First-principles data

With DFT (r2SCAN), we obtain for a neutral Mg vacancy defect in Sr₂Mg₂SiGe (P4mm) (periodic cell with 24 atoms) an average displacement of first-nearest-neighbor atoms away from the defect site of 0.056 Å and a max. displacement of host atoms of 0.123 Å.
With DFT (r2SCAN), we obtain for a neutral I vacancy defect in Eu₂PI (R-3m) (periodic cell with 28 atoms) a spin polarization near the Fermi level of 99.32 %, a cell spin magnetic moment of 99 μ_B and a largest local magnetic moment (spin contribution) of 6.895 μ_B.
Calculations on the (110) surface of HfTiMnRh (P4mm) (10.9 Å film) with vdW-DF2 (remark: doubtful: it includes the strain energy of another functional's geometry) yield a surface energy γ of 1.9 J/m2.
With DFT (PBEsol), we obtain for the (110) surface plane of Mg₂Pd₂In₃ (C2/m) (7.8 Å slab) (remark: doubtful: the cells may differ in a second way, such as a distortion that only some of them made, so their differences needn't come from the stated change) an electron work function of 3.8 eV.